Calculated properties

| crystal | case | functional | remark | result |
|---|---|---|---|---|
| InGaZnO4 with an amorphous structure | O atom (bonded to 2 In and 1 Ga; 3.19 Å from the defect) at an O vacancy holding one H (charge -1; as H on metal; the missing O was bonded to 1 In, 2 Ga and 1 Zn; nearest metals Ga at 1.8 Å, Ga at 2.1 Å, In at 2.3 Å, Zn at 2.4 Å and In at 3.7 Å) | r2SCAN | not checked against measurements; a learned potential made the glass; metals trap two of the electrons, and in HSE06 such forms are almost never as stable as charge +1; without the cell's charged background, about 0.2 eV higher per unit of positive charge; with the core hole its sign may differ | O 1s binding energy shift without final-state effects, relative to the O average in the defect-free film 0.04 eV; O 1s binding energy shift without final-state effects, relative to the same atom in the absence of the defect 0.20 eV |
| α-cristobalite SiO2 (101) with silanol number αOH = 4.9 nm⁻² (single silanols) | surface O atom (bonded to H and Si, and to Ge of the adsorbate; donating an H bond to O; level with the adsorbate-free surface's top heavy atom) beside intact adsorbed GeF4, 0.61 nm⁻² coverage | PBEsol ΔSCF on r2SCAN+rVV10 geometries | its lab check passed, but had no case like this; at best metastable, as a reacted form is lower | BE(O 1s) relative to E_vac of the surface prior to adsorption (single-line experimental calibration) 539.48 eV; oxygen 1s core-electron binding energy shift (ΔCEBE) from the same level in the substrate 1.54 eV |